* tetragonal O<sub>4</sub>TiZr in I4<sub>1</sub>/a: r2SCAN valence-band separation E<sub>v1</sub> − E<sub>v2</sub> 0.00 eV
* C12H13N3O4S in P-1: r2SCAN+rVV10 valence-band separation E<sub>v1</sub> − E<sub>v2</sub> 0.00 eV